First-principles data

At the r2SCAN meta-GGA level, Ni26Pt4Au2GaGe30B (#6) shows a mean atomic volume of 13.9 Å³/atom. According to r2SCAN+rVV10, KTi4O3N2 (P-6m2) has a mean atomic volume of 10.5 Å³/atom.